When the (11-20) surface of LaYO3 (P3m1) (7.6 Å film) is calculated with DFT (PBE) (remark: doubtful: it includes the strain energy of another functional's geometry), the γ$_{surf}$ is 1.0 J/m^2.
When the (101) facet of RhPb$_2$ (I4/mcm) (11.0 Å film) is calculated with DFT (PBEsol), the γ$_{surf}$ is 0.7 J/m^2.
We ran DFT-LDA on the (001) facet of Mg$_2$Zn (C2/m) (14.2 Å film) (remark: doubtful: it includes the strain energy of another functional's geometry) and found that its γ$_{surf}$ is 0.9 J/m^2.
We ran SevenNet-l3i5 (machine-learned potential) on the (11-20) facet of TiNbC (P3m1) (7.7 Å film) and found that its γ$_{surf}$ is 2.4 J/m^2.
When the (001) surface of MgZnO2 (I41/amd) (8.5 Å film) is calculated with DFT (PBEsol), the γ$_{surf}$ is 0.9 J/m^2.
We ran DFT (r2SCAN) on the (100) facet of rutile GeO$_2$ (11.1 Å film) and found that its γ$_{surf}$ is 1.2 J/m^2.
We ran DFT (PBEsol) on the (10-10) facet of Hf$_2$TiC$_3$ (P-3m1) (5.5 Å film) and found that its γ$_{surf}$ is 4.1 J/m^2.
When the (0001) facet of ilmenite-type MgSnO$_3$ (9.4 Å film) is calculated with DFT (PBE) (remark: doubtful: it includes the strain energy of another functional's geometry), the γ$_{surf}$ is 0.9 J/m^2.